Computed values

* L21 AlCo2Ta: mBEEF magnetic moment per atom 0.5 μ_B/atom [lab value: saturation moment per atom = 0.375 μB (L2_1)]